Calculated properties

- WSi2, step along [1-11] on the (110) surface, C11b structure, unreconstructed, one layer high, from the vicinal (3 2 -1) surface with terraces 9.8 Å wide, lowest-energy edge termination in PBEsol at midway chemical potentials, whose least coordinated atom is Si with 5 neighbours, stoichiometric, for the W atom with 9 neighbours within 3.13 Å: PBEsol outward relaxation perpendicular to the vicinal surface relative to the bulk-terminated position -0.02 Å, average bond length change relative to bulk 0.0 %, centre of the occupied d band (ε_d − E_F) -2.64 eV
- Mo in Im-3m, cubic, Mg on Mo's site at the 1/2⟨111⟩ edge dislocation, 1/2⟨111⟩(110) slip system, dislocation line along ⟨112⟩, one defect every 7.7 Å along the dislocation: PBEsol d_NN(Mg) at the dislocation core 2.75 Å, Löwdin Q(Mg), core site 1.13 e, distance from the dislocation core center to the most stable site 1.8 Å, excess Voronoi volume of the lowest-energy site, evaluated in the undecorated dislocation core 15.5 %
- amorphous InGaZnO4 (cooled at 3 K/ps), Zn atom (bonded to 5 O at 1.95 to 2.38 Å), defect-free, quenched sample 2: LAK on r2SCAN geometries (remark: such values missed their lab check; a learned potential made the glass) electric quadrupole interaction constant C_Q(⁶⁷Zn) -26.4 MHz
- 2×1-reconstructed Si(100) with both atoms of each dimer terminated by one H apiece, reaction Si-H* + BuSH → Si-SBu* + H2 (BuSH = butanethiol), lateral cell area: 1.18 nm²: ωB97M-V//r2SCAN+rVV10 (remark: r2SCAN+rVV10 missed its lab check on barriers) activation energy from the adsorbed state 2.01 eV, apparent activation energy relative to the separated reactants 1.53 eV
- hydroxylated (101) face of α-cristobalite SiO2 with 4.9 OH nm⁻² present as single silanols, band of the antisymmetric Si-Cl stretch of Cl bonded to Si (2 modes per cell) at the reacting site after the step O-H* + Si(nPr)Cl3 → O-SiCl3* + C3H8, lateral cell size 1.6 nm²: PBEsol (remark: such values missed their lab check in r2SCAN+rVV10; the product may have lower forms) harmonic band position averaged over modes with intensities as weights 600 1/cm
- bare RuAl(110), surface Ru atom (bonded to 6 Al and 4 Ru, and to Si and I of the adsorbate; 0.2 Å above the adsorbate-free surface's top heavy atom) beside reacted SiH2I2 (split into SiH (on Ru), H (on Ru), I (on Ru) and I (on Al and Ru)), coverage 1.00 per nm²: r2SCAN ΔSCF on r2SCAN+rVV10 geometries (remark: its lab check passed, but had no case like this; other products may be lower) XPS chemical shift of Ru 3d5/2 from the substrate component 0.42 eV, Ru 3d5/2 CLS in the initial-state approximation, relative to the substrate peak 0.38 eV, Ru 3d5/2 final-state shift vs. the substrate line 0.04 eV
- AlN(10-10), with one OH on each top Al and one H on each top N, after replacing 1.1 OH per nm² by F, reaction OH(surface) + HF(g) → F(surface) + H2O(g), 0.93 nm² cell: RPBE//r2SCAN+rVV10 (remark: not checked against measurements; the starting surface has a lower form) mean reaction energy between zero coverage and this coverage -0.51 eV
- a-InZnO (In:Zn = 2:1), O atom (bonded to 3 In; to 4 In without the defect; 2.43 Å from the defect) at an O vacancy (charge +2; the missing O was bonded to 3 In; nearest metals In at 2.2 Å, In at 2.2 Å, In at 2.8 Å, In at 3.3 Å and In at 3.6 Å): HSE06 on r2SCAN geometries (remark: such values missed their lab check; a learned potential made the glass; includes a lasting rearrangement of the glass; the sign means little, as η is near 1) ¹⁷O C_Q -5.13 MHz
- ZrO2 in P42/nmc, B on O's site: r2SCAN with HSE06 band edges (remark: an unsure finite-size correction; such peaks were too low in GaN) luminescence peak if a centre of charge +4 captures a hole radiatively 3.67 eV
- SiH(NH2)⁺ + NH2⁻ channel in the electron-impact ion-pair dissociation of gas-phase SiH(NH2)2: CCSD(T)//ωB97X-D3(BJ) (remark: not checked against measurements) thermodynamic threshold energy at 0 K 10.50 eV
- NbSi2 in P6222, hexagonal, free-standing 0.44 nm thick (0001) film, 2-layer slab at 300 K, current in the [11-20] direction: PBEsol + non-self-consistent spin-orbit coupling on rescaled r2SCAN geometries (remark: not checked against measurements) conductance per unit width in the ballistic limit 3.64 G₀/nm, specific ballistic conductance G_b/A 0.644 ×10¹⁵ S/m², ratio of ballistic conductance per cross-sectional area to that of the bulk 1.79, conductivity relative to bulk at the same constant relaxation time 2.29
- (110) slab in vacuum with 7 cation layers cleaved from bulk rock-salt GaN (space group Fm-3m), pristine surface: r2SCAN+rVV10 (remark: not checked against measurements; it may have no barrier to the lower form; only metastable) in-plane surface stress τ in the direction of the 2.98 Å cell vector (positive in tension) -5.00 N/m, in-plane surface stress normal to the 2.98 Å lattice vector (positive = tensile) 7.75 N/m, absolute off-diagonal component of the surface stress tensor, with one axis along the 2.98 Å cell edge 0.03 N/m
- reaction MoH(Cp)* → MoH* + (Cp)* on Si-terminated hexagonal MoSi2(10-11): RPBE//rev-vdW-DF2 (remark: this method puts whole depositions too far uphill) Δ_rE for separately adsorbed species 2.34 eV
- gas-phase reaction Co(iPr-amd)2 + H2 → CoH(iPr-amd) + HiPr-amd, iPr-amd: N,N'-diisopropylacetamidinato: ωB97M-V//PBE0-D3(BJ) (remark: not checked against measurements) ΔH_rxn at 298 K 136.4 kJ mol⁻¹, free energy change ΔG for the reaction at 298 K, 1 bar 110 kJ mol⁻¹, free energy change ΔG for the reaction at 500 K, 1 bar 89 kJ mol⁻¹, free energy change ΔG for the reaction at 700 K, 1 bar 68 kJ mol⁻¹
- Ni(CH3NC(CH2)NCH3)(Me-amd) adsorbed on Si-terminated NiSi2(111), Me-amd: N,N'-dimethylacetamidinate: optB88-vdW//rev-vdW-DF2 (remark: the same calculation in rev-vdW-DF2 missed its lab check) formation energy referenced to solid Ni and gas-phase CH4, NH3 and H2 6.55 eV
- bare (0001)-oriented ruthenium surface, Ti atom (bonded to 4 N, and to Ru of the surface) of intact adsorbed Ti(NMe2)4, adsorbate coverage of 0.99 per nm²: RPBE ΔSCF on r2SCAN+rVV10 geometries (remark: not checked against measurements; less sure for a transition metal in a compound) core-level Ti 2p3/2 binding-energy shift (relative to Ti bonded to 4 N in gaseous Ti(NMe2)4, after adding the adsorbate-free surface's work function) -0.60 eV